Computed values

[r2SCAN meta-GGA] LaPd6Si4 in P-6m2: lanthanum 5d density of states at the Fermi energy per eV per lanthanum atom = 0.71, lanthanum 4f density of states at the Fermi energy per eV per lanthanum atom = 0.063, palladium 4d density of states at the Fermi energy per eV per palladium atom = 0.25, silicon 3p density of states at the Fermi energy per eV per silicon atom = 0.37
[r2SCAN meta-GGA] CaZn2Al6 in P4/mmm, #123: calcium 3d density of states at the Fermi energy per eV per calcium atom = 0.42, zinc 3d density of states at the Fermi energy per eV per zinc atom = 0.010, aluminum 3p density of states at the Fermi energy per eV per aluminum atom = 0.30
[r2SCAN meta-GGA] Ca2LaIn3 in Cmmm, #65: calcium 3d density of states at the Fermi energy per eV per calcium atom = 0.25, lanthanum 5d density of states at the Fermi energy per eV per lanthanum atom = 0.66, lanthanum 4f density of states at the Fermi energy per eV per lanthanum atom = 0.098, indium 5s density of states at the Fermi energy per eV per indium atom = 0.041, indium 5p density of states at the Fermi energy per eV per indium atom = 0.36
[r2SCAN meta-GGA] Ba2Ni2Zn in Immm, #71: barium 5d density of states at the Fermi energy per eV per barium atom = 0.72, nickel 3d density of states at the Fermi energy per eV per nickel atom = 0.66, zinc 3d density of states at the Fermi energy per eV per zinc atom = 0.010
[r2SCAN meta-GGA] Ca3Au8In in R3m: calcium 3d density of states at the Fermi energy per eV per calcium atom = 0.37, gold 5d density of states at the Fermi energy per eV per gold atom = 0.11, indium 5s density of states at the Fermi energy per eV per indium atom = 0.078, indium 5p density of states at the Fermi energy per eV per indium atom = 0.90
[r2SCAN meta-GGA] V4AuC3 in P63/mmc, #194: vanadium 3d density of states at the Fermi energy per eV per vanadium atom = 1.01, gold 5d density of states at the Fermi energy per eV per gold atom = 0.13, carbon 2p density of states at the Fermi energy per eV per carbon atom = 0.054
[r2SCAN meta-GGA] PdCu2Ag in Cmmm, #65: palladium 4d density of states at the Fermi energy per eV per palladium atom = 0.22, copper 3d density of states at the Fermi energy per eV per copper atom = 0.11, silver 4d density of states at the Fermi energy per eV per silver atom = 0.028
[r2SCAN meta-GGA] Sr4GeSi3 in Pmm2, #25: strontium 4d density of states at the Fermi energy per eV per strontium atom = 0.33, germanium 4s density of states at the Fermi energy per eV per germanium atom = 0.025, germanium 4p density of states at the Fermi energy per eV per germanium atom = 0.15, silicon 3p density of states at the Fermi energy per eV per silicon atom = 0.13
[r2SCAN meta-GGA] Mg2AgIn2 in Amm2, #38: silver 4d density of states at the Fermi energy per eV per silver atom = 0.043, indium 5s density of states at the Fermi energy per eV per indium atom = 0.10, indium 5p density of states at the Fermi energy per eV per indium atom = 0.48
[r2SCAN meta-GGA] BaAc2Tl3 in P4/mmm, #123: barium 5d density of states at the Fermi energy per eV per barium atom = 0.56, actinium 6d density of states at the Fermi energy per eV per actinium atom = 0.86, actinium 5f density of states at the Fermi energy per eV per actinium atom = 0.096, thallium 6s density of states at the Fermi energy per eV per thallium atom = 0.045, thallium 6p density of states at the Fermi energy per eV per thallium atom = 0.54
[r²SCAN+rVV10] Na3InU3Se8 in R-3m, #166: indium 5s density of states at the Fermi energy per eV per indium atom = 0.28, indium 5p density of states at the Fermi energy per eV per indium atom = 0.007, uranium 6d density of states at the Fermi energy per eV per uranium atom = 0.22, uranium 5f density of states at the Fermi energy per eV per uranium atom = 0.75, selenium 4p density of states at the Fermi energy per eV per selenium atom = 0.069
[r²SCAN+rVV10] CoSeI in Pmmn, #59: cobalt 3d density of states at the Fermi energy per eV per cobalt atom = 0.42, selenium 4p density of states at the Fermi energy per eV per selenium atom = 0.16, iodine 5p density of states at the Fermi energy per eV per iodine atom = 0.22
[r2SCAN meta-GGA] Y4Ag2AuAl in R-3m: yttrium 4d density of states at the Fermi energy per eV per yttrium atom = 0.85, silver 4d density of states at the Fermi energy per eV per silver atom = 0.078, gold 5d density of states at the Fermi energy per eV per gold atom = 0.052, aluminum 3p density of states at the Fermi energy per eV per aluminum atom = 0.49
[r2SCAN meta-GGA] Sr2Pd3GeSb4 in P-4m2, #115: strontium 4d density of states at the Fermi energy per eV per strontium atom = 0.18, palladium 4d density of states at the Fermi energy per eV per palladium atom = 0.26, germanium 4s density of states at the Fermi energy per eV per germanium atom = 0.081, germanium 4p density of states at the Fermi energy per eV per germanium atom = 0.22, antimony 5s density of states at the Fermi energy per eV per antimony atom = 0.039, antimony 5p density of states at the Fermi energy per eV per antimony atom = 0.39
[r2SCAN meta-GGA] Sc2Cu2Ga3 in Cmcm, #63: scandium 3d density of states at the Fermi energy per eV per scandium atom = 0.82, copper 3d density of states at the Fermi energy per eV per copper atom = 0.16, gallium 4s density of states at the Fermi energy per eV per gallium atom = 0.029, gallium 4p density of states at the Fermi energy per eV per gallium atom = 0.42
[r2SCAN meta-GGA] Sc2Au8Al in Immm, #71: scandium 3d density of states at the Fermi energy per eV per scandium atom = 0.56, gold 5d density of states at the Fermi energy per eV per gold atom = 0.050, aluminum 3p density of states at the Fermi energy per eV per aluminum atom = 0.25
[r2SCAN meta-GGA] Rh2AuSn4 in R-3m, #166: rhodium 4d density of states at the Fermi energy per eV per rhodium atom = 0.40, gold 5d density of states at the Fermi energy per eV per gold atom = 0.091, tin 5s density of states at the Fermi energy per eV per tin atom = 0.073, tin 5p density of states at the Fermi energy per eV per tin atom = 0.32
[r2SCAN meta-GGA] Sc4Pd2InGa in R-3m: scandium 3d density of states at the Fermi energy per eV per scandium atom = 0.69, palladium 4d density of states at the Fermi energy per eV per palladium atom = 0.35, indium 5s density of states at the Fermi energy per eV per indium atom = 0.026, indium 5p density of states at the Fermi energy per eV per indium atom = 0.57, gallium 4s density of states at the Fermi energy per eV per gallium atom = 0.015, gallium 4p density of states at the Fermi energy per eV per gallium atom = 0.58
[r2SCAN meta-GGA] FrGaGe in P-6m2, #187: gallium 4s density of states at the Fermi energy per eV per gallium atom = 0.00, gallium 4p density of states at the Fermi energy per eV per gallium atom = 0.012, germanium 4s density of states at the Fermi energy per eV per germanium atom = 0.00, germanium 4p density of states at the Fermi energy per eV per germanium atom = 0.031
[r2SCAN meta-GGA] Sc6Ni5Ru in Cmmm, #65: scandium 3d density of states at the Fermi energy per eV per scandium atom = 0.48, nickel 3d density of states at the Fermi energy per eV per nickel atom = 0.50, ruthenium 4d density of states at the Fermi energy per eV per ruthenium atom = 0.40
[r2SCAN meta-GGA] La3RuGa2 in Pnma: lanthanum 5d density of states at the Fermi energy per eV per lanthanum atom = 0.89, lanthanum 4f density of states at the Fermi energy per eV per lanthanum atom = 0.12, ruthenium 4d density of states at the Fermi energy per eV per ruthenium atom = 0.75, gallium 4s density of states at the Fermi energy per eV per gallium atom = 0.029, gallium 4p density of states at the Fermi energy per eV per gallium atom = 0.87
[r2SCAN meta-GGA] Ag3Zn2Ga6 in R-3m, #166: silver 4d density of states at the Fermi energy per eV per silver atom = 0.065, zinc 3d density of states at the Fermi energy per eV per zinc atom = 0.010, gallium 4s density of states at the Fermi energy per eV per gallium atom = 0.10, gallium 4p density of states at the Fermi energy per eV per gallium atom = 0.32
[r2SCAN meta-GGA] Ca2TiNbN4 in P2/m, #10: calcium 3d density of states at the Fermi energy per eV per calcium atom = 0.14, titanium 3d density of states at the Fermi energy per eV per titanium atom = 0.56, niobium 4d density of states at the Fermi energy per eV per niobium atom = 0.65, nitrogen 2p density of states at the Fermi energy per eV per nitrogen atom = 0.095
[r2SCAN meta-GGA] ZrTiZn4 in Pmmm, #47: zirconium 4d density of states at the Fermi energy per eV per zirconium atom = 1.42, titanium 3d density of states at the Fermi energy per eV per titanium atom = 1.46, zinc 3d density of states at the Fermi energy per eV per zinc atom = 0.020